Computed values

Calculations on Ca2 La1 Ni1 Sr1 [P4/mmm] with HISS yield a DOS near EF (about ±0.2 eV) of 0.542 states/eV per atom.
With hybrid DFT (HSE06), we obtain for Ge2 La1 Pt2 [I4/mmm] (in the unit cell of LaFe2Ge2) a DOS near EF (about ±0.2 eV) of 0.496 states/eV per atom.